## α-NbPd3, (100) slab, 5.8 Å film
PET-OMAD-S (machine-learned potential) results
surface energy: 2.25 J/m²

## WC-type CrC [P-6m2], (11-20) surface, 8.0 Å film
MACE-MPA-0 (machine-learned potential) results
surface energy: 2.83 J/m²

## rutile-type calcium bromide [P42/mnm], (001) slab, 6.6 Å film
PBEsol+D3 results
remark: doubtful: it includes the strain energy of another functional's geometry
surface energy: 0.46 J/m²

## CoAl3 [P4/mmm], (110) surface, 7.8 Å film
CHGNet 0.3.0 (machine-learned potential) results
surface energy: 0.90 J/m²

## In2Al3P2As3 [R3m], (11-20) surface, 6.1 Å film
LDA results
surface energy: 0.85 J/m²

## CaCdS2O8 [Amm2], (010) slab, 3.5 Å film
PBEsol results
surface energy: 0.35 J/m²

## TaWSi4 [C2/m], (100) slab, 16.0 Å film
PW91 results
remark: doubtful: it includes the strain energy of another functional's geometry
surface energy: 2.18 J/m²

## In2GaSb2As [Cm], (010) slab, 9.0 Å film
r2SCAN results
remark: doubtful: it includes the strain energy of another functional's geometry
surface energy: 0.48 J/m²

## HfZrN [Pmn21], (100) slab, 4.9 Å film
PBE results
remark: doubtful: it includes the strain energy of another functional's geometry
surface energy: 2.25 J/m²

## ordered Mg0.5Zn0.5F2 [P-421m], (100) slab, 4.7 Å film
SevenNet-0 (machine-learned potential) results
surface energy: 0.55 J/m²

## NbMoCN [P3m1], (11-20) slab, 7.3 Å film
SevenNet-0 (machine-learned potential) results
surface energy: 1.65 J/m²

## Mg3Lu [Pm-3m], (111) slab, 13.0 Å film
LDA results
surface energy: 0.98 J/m²

## K2NiF4-type Sr2VO4, (001) slab, 12.6 Å film
r2SCAN+rVV10 results
remark: doubtful: it includes the strain energy of another functional's geometry
surface energy: 0.88 J/m²

## cubic silicon diphosphide, (001) slab, 5.7 Å film
optB86b-vdW results
remark: doubtful: it includes the strain energy of another functional's geometry
surface energy: 0.72 J/m²

## Au4Ag [C2/m], (001) slab, 18.4 Å film
PBEsol results
surface energy: 1.18 J/m²

## PdSeS [P21/c], (001) surface, 8.4 Å film
PBEsol results
surface energy: 0.61 J/m²

## PdNiSi2 [P21/m], (001) slab, 11.7 Å film
r2SCAN results
remark: doubtful: it includes the strain energy of another functional's geometry
surface energy: 1.80 J/m²

## SrAl4 [I4/mmm], (100) slab, 8.9 Å film
MACE-MPA-0 (machine-learned potential) results
surface energy: 0.85 J/m²

## ordered NbAs0.5P0.5 [Imm2], (010) slab, 3.4 Å film
PBEsol results
remark: doubtful: it includes the strain energy of another functional's geometry
surface energy: 2.09 J/m²

## LiSbSe2 [P21/m], (010) surface, 14.4 Å film
PET-OMat-S+D3(BJ) (machine-learned potential) results
remark: doubtful
surface energy: 0.43 J/m²

## cupric oxide [P42/mmc], (101) slab, 10.2 Å film
PET-OMat-S (machine-learned potential) results
surface energy: 0.67 J/m²

## InLiO [P4/mmm], (110) surface, 8.3 Å film
LDA results
surface energy: 0.62 J/m²

## PdPb2 [I4/mcm], (101) surface, 9.1 Å film
LDA results
remark: doubtful: it includes the strain energy of another functional's geometry
surface energy: 0.74 J/m²

## alpha-chromium, (110) slab, 4.0 Å film
PBEsol results
remark: doubtful
surface energy: 3.47 J/m²
lab value: Cr (bcc, Im-3m): mean surface energy = 2.2 J/m²